Simulation summary

compound; space group; case; theory; remark; result; experiment
Al4P2AsSb; Pmm2, orthorhombic; -1% isotropic strain within the (010) plane; r²SCAN; -; "hole mass (harmonic mean over directions) 0.364 m_e; energy relative to the unstrained cell 2.232 meV/atom; mean in-plane stress, positive in tension -1.594 GPa"; -
cubic strontium titanate; Pm-3m, cubic; -; r²SCAN; doubtful; hole mass (harmonic mean over directions) 1.152 m_e; -
cubic zirconium oxysulfide; -; +2.25% isotropic strain within the (001) plane; PW91; -; hole mass (harmonic mean over directions) 0.666 m_e; -
Ge5Si9; R3m, rhombohedral; +1.5% isotropic strain within the (10-10) plane; GGA-PBE; doubtful: the gap is so narrow that the bands may be inverted; hole mass (harmonic mean over directions) 0.142 m_e; -
CsTlAs2F12; P-1, triclinic; -; WC; doubtful; hole mass (harmonic mean over directions) 7.629 m_e; -
Rb2TaNbO6; Pmm2, orthorhombic; under 5 GPa pressure; r²SCAN; doubtful; hole mass (harmonic mean over directions) 1.449 m_e; -
CaBi2SnO6; R-3; -1.5% biaxial strain in the (0001) plane; PBE+D3(BJ); doubtful; hole mass (harmonic mean over directions) 6.668 m_e; -
tin dioxide (SnO2); P6_222, hexagonal; -; DFT-LDA; doubtful; hole mass (harmonic mean over directions) 3.917 m_e; -
tin diselenide (SnSe2); I-42d, tetragonal; -; GGA-PBE; -; "hole mass (harmonic mean over directions) 0.524 m_e; shear modulus (Hill average) 6.09 GPa; Young's modulus (Hill average) 15.19 GPa; elastic constant C11 18.10 GPa; elastic constant C12 0.22 GPa"; -
14H-silicon carbide; P3m1, trigonal; +3% (10-10) biaxial strain, out-of-plane dimension fixed; GGA-PBEsol; -; "hole mass (harmonic mean over directions) 0.664 m_e; mean in-plane stress, positive in tension 15.34 GPa"; unstrained SiC (6H, P63mc): hole mass = 1 m_e (single overall value)
Pb2ZnO3; C2/m, monoclinic; -; LAK; doubtful; hole mass (harmonic mean over directions) 1.202 m_e; -
CdAl2Se2Te2; C2, monoclinic; +3% (001) biaxial strain, out-of-plane dimension fixed; GGA-PBEsol; doubtful; hole mass (harmonic mean over directions) 0.358 m_e; -
magnesium titanate (MgTiO3); -; sheet; r2SCAN+rVV10; -; "hole mass (harmonic mean over directions) 1.961 m_e; mean in-plane Young's modulus of the sheet 112.9 N/m"; -
orthorhombic dicalcium silicide; -; uniaxial strain ε = -3% along [010]; PW91; -; hole mass (harmonic mean over directions) 0.476 m_e; -
Ba3HfTi2O9; P4mm, tetragonal; -; GGA-PBE; -; hole mass (harmonic mean over directions) 1.206 m_e; -
LaTa3O9; C2/m, monoclinic; uniaxial strain ε = +2% along [010]; GGA-PBEsol; doubtful; hole mass (harmonic mean over directions) 1.623 m_e; -